Simulation summary

Calculations on trigonal GeSb2Sc2Te7 [P-3m1] (biaxial ε∥ = -1%, (0001) plane) with r2SCAN+rVV10 yield a softest optical mode frequency at q = 0 (negative if unstable) of 14.03 cm^-1.
With DFT (PBEsol), we obtain for CuPd2In3 [P-3m1] an incompressibility of 120 GPa.